First-principles data

When a Zn atom (with a share of the trapped electrons; neighbours O at 1.94, 1.99 and 2.01 Å; nearest metal In at 2.61 Å; 2.53 Å from the defect) at an O vacancy holding one H (charge -1; as H on metal; the missing O was bonded to 1 Ga and 2 Zn; nearest metals Ga at 1.8 Å, Zn at 1.9 Å, Zn at 2.5 Å, Ga at 2.9 Å and Zn at 3.4 Å) in amorphous In-Ga-Zn oxide (In:Ga:Zn = 1:3:6) is calculated with DFT-r2SCAN (remark: not checked against measurements; a learned potential made the glass; it may ionize in a larger cell; metals trap two of the electrons, and in HSE06 such forms are almost never as stable as charge +1; without the cell's charged background, about 0.2 eV higher per unit of positive charge; with the core hole its sign may differ), the Zn 1s BE shift (initial state only) vs. mean Zn BE of the defect-free film is 0.62 eV and the initial-state ΔBE(Zn 1s) vs. the same atom without the defect is 0.89 eV.
When a Zn atom (bonded to 3 O and 1 H; to 4 O without the defect; 1.81 Å from the defect) at an O vacancy holding one H (charge -1; as H on metal; the missing O was bonded to 2 In and 2 Zn; nearest metals Zn at 1.8 Å, Zn at 1.9 Å, In at 2.1 Å, In at 2.6 Å and Zn at 3.7 Å) in amorphous In-Ga-Zn oxide (In:Ga:Zn = 3:1:1) is calculated with DFT-r2SCAN (remark: not checked against measurements; a learned potential made the glass; it may ionize in a larger cell; metals trap two of the electrons, and in HSE06 such forms are almost never as stable as charge +1; without the cell's charged background, about 0.2 eV higher per unit of positive charge; with the core hole its sign may differ), the Zn 1s BE shift (initial state only) vs. mean Zn BE of the defect-free film is 0.83 eV and the initial-state ΔBE(Zn 1s) vs. the same atom without the defect is 0.97 eV.
We ran DFT-r2SCAN on a Zn atom (bonded to 4 O; 3.10 Å from the defect) at an O vacancy (charge +2; the missing O was bonded to 2 In and 2 Zn; nearest metals Zn at 2.2 Å, In at 2.5 Å, In at 2.6 Å, Zn at 2.7 Å and Zn at 3.1 Å) in amorphous In-Zn oxide (In:Zn = 1:2) (remark: not checked against measurements; a learned potential made the glass; without the cell's charged background, about 0.2 eV higher per unit of positive charge; with the core hole its sign may differ) and found that its Zn 1s BE shift (initial state only) vs. mean Zn BE of the defect-free film is -0.15 eV and its initial-state ΔBE(Zn 1s) vs. the same atom without the defect is 0.29 eV.
We ran DFT-r2SCAN on a Zn atom (bonded to 4 O; 3.62 Å from the defect) at an O vacancy holding two H (charge +2; as one H on metal and a hydroxyl; the missing O was bonded to 4 Zn; nearest metals Zn at 1.9 Å, Zn at 1.9 Å, Zn at 2.3 Å, Zn at 2.9 Å and Zn at 3.1 Å) in amorphous Ga-Zn-O with Ga:Zn = 1:5 (remark: not checked against measurements; a learned potential made the glass; without the cell's charged background, about 0.2 eV higher per unit of positive charge; with the core hole its sign may differ) and found that its Zn 1s BE shift (initial state only) vs. mean Zn BE of the defect-free film is -0.02 eV and its initial-state ΔBE(Zn 1s) vs. the same atom without the defect is -0.05 eV.
When a Zn atom (bonded to 4 O; 3.44 Å from the defect) at interstitial H (charge -1; as H on metal; nearest metals In at 1.9 Å, In at 2.0 Å, In at 2.9 Å, Zn at 3.1 Å and Zn at 3.4 Å) in amorphous In-Zn-O with In:Zn = 5:1 is calculated with DFT-r2SCAN (remark: not checked against measurements; a learned potential made the glass; usually not the lowest form at this charge; without the cell's charged background, about 0.2 eV higher per unit of positive charge; with the core hole its sign may differ), the Zn 1s BE shift (initial state only) vs. mean Zn BE of the defect-free film is -0.20 eV and the initial-state ΔBE(Zn 1s) vs. the same atom without the defect is -0.25 eV.
When a Zn atom (bonded to 4 O; 1.90 Å from the defect) at an O vacancy holding one H (charge +1; as H on metal; the missing O was bonded to 4 Zn; nearest metals Zn at 1.9 Å, Zn at 2.0 Å, Zn at 2.1 Å, Zn at 3.1 Å and Zn at 3.1 Å) in amorphous In-Zn-O with In:Zn = 1:5 is calculated with DFT-r2SCAN (remark: not checked against measurements; a learned potential made the glass; without the cell's charged background, about 0.2 eV higher per unit of positive charge; with the core hole its sign may differ), the Zn 1s BE shift (initial state only) vs. mean Zn BE of the defect-free film is 0.30 eV and the initial-state ΔBE(Zn 1s) vs. the same atom without the defect is -0.03 eV.
When a Zn atom (bonded to 4 O; 2.36 Å from the defect) at an O vacancy holding one H (charge -1; as H on metal; the missing O was bonded to 1 In and 2 Zn; nearest metals Zn at 1.6 Å, Zn at 1.8 Å, In at 1.8 Å, In at 2.8 Å and Zn at 2.8 Å) in amorphous In-Ga-Zn oxide (In:Ga:Zn = 1:1:4) is calculated with DFT-r2SCAN (remark: not checked against measurements; a learned potential made the glass; metals trap two of the electrons, and in HSE06 such forms are almost never as stable as charge +1; without the cell's charged background, about 0.2 eV higher per unit of positive charge; with the core hole its sign may differ), the Zn 1s BE shift (initial state only) vs. mean Zn BE of the defect-free film is 0.05 eV and the initial-state ΔBE(Zn 1s) vs. the same atom without the defect is -0.02 eV.
We ran DFT-r2SCAN on a Zn atom (bonded to 4 O and 1 H; to 4 O without the defect; 1.78 Å from the defect) at interstitial H (charge -1; as H on metal; nearest metals Ga at 1.7 Å, Zn at 1.8 Å, Zn at 2.3 Å, Ga at 2.4 Å and Ga at 3.5 Å) in a-In–Ga–Zn–O with cation ratio In:Ga:Zn = 1:1:2 (remark: not checked against measurements; a learned potential made the glass; usually not the lowest form at this charge; without the cell's charged background, about 0.2 eV higher per unit of positive charge; with the core hole its sign may differ) and found that its Zn 1s BE shift (initial state only) vs. mean Zn BE of the defect-free film is -0.10 eV and its initial-state ΔBE(Zn 1s) vs. the same atom without the defect is -0.08 eV.
When a Zn atom (bonded to 5 O; 3.83 Å from the defect) at interstitial H (charge -1; as H on metal; nearest metals Ga at 1.6 Å, Zn at 1.8 Å, Ga at 2.8 Å, Ga at 2.9 Å and In at 3.1 Å) in a-In–Ga–Zn–O with cation ratio In:Ga:Zn = 1:4:1 is calculated with DFT-r2SCAN (remark: not checked against measurements; a learned potential made the glass; usually not the lowest form at this charge; includes a lasting rearrangement of the glass; without the cell's charged background, about 0.2 eV higher per unit of positive charge; with the core hole its sign may differ), the Zn 1s BE shift (initial state only) vs. mean Zn BE of the defect-free film is -0.67 eV and the initial-state ΔBE(Zn 1s) vs. the same atom without the defect is -0.13 eV.
When a Zn atom (bonded to 4 O; to 3 O without the defect; 3.12 Å from the defect) at interstitial H (charge -1; as a hydroxyl; nearest metals Ga at 2.4 Å, Zn at 2.6 Å, Zn at 2.7 Å, Zn at 3.1 Å and Ga at 3.2 Å) in amorphous Ga-Zn-O with Ga:Zn = 2:1 is calculated with DFT-r2SCAN (remark: not checked against measurements; a learned potential made the glass; metals trap two of the electrons; without the cell's charged background, about 0.2 eV higher per unit of positive charge; with the core hole its sign may differ), the Zn 1s BE shift (initial state only) vs. mean Zn BE of the defect-free film is 0.18 eV and the initial-state ΔBE(Zn 1s) vs. the same atom without the defect is -0.60 eV.
We ran DFT-r2SCAN on a Zn atom (bonded to 4 O; 3.04 Å from the defect) at interstitial H (charge +1; as a hydroxyl; nearest metals Ga at 2.4 Å, Ga at 2.5 Å, Ga at 2.5 Å, Zn at 3.0 Å and Ga at 3.1 Å) in amorphous Ga-Zn-O with Ga:Zn = 5:1 (remark: not checked against measurements; a learned potential made the glass; without the cell's charged background, about 0.2 eV higher per unit of positive charge; with the core hole its sign may differ) and found that its Zn 1s BE shift (initial state only) vs. mean Zn BE of the defect-free film is 0.54 eV and its initial-state ΔBE(Zn 1s) vs. the same atom without the defect is 0.19 eV.
When a Zn atom (bonded to 4 O and 1 H; to 4 O without the defect; 1.97 Å from the defect) at interstitial H (charge -1; as H on metal; nearest metals Zn at 1.6 Å, Zn at 1.7 Å, Zn at 2.0 Å, Zn at 2.7 Å and Zn at 3.4 Å) in amorphous Ga-Zn oxide (Ga:Zn = 1:2) is calculated with DFT-r2SCAN (remark: not checked against measurements; a learned potential made the glass; usually not the lowest form at this charge; without the cell's charged background, about 0.2 eV higher per unit of positive charge; with the core hole its sign may differ), the Zn 1s BE shift (initial state only) vs. mean Zn BE of the defect-free film is -0.50 eV and the initial-state ΔBE(Zn 1s) vs. the same atom without the defect is -0.14 eV.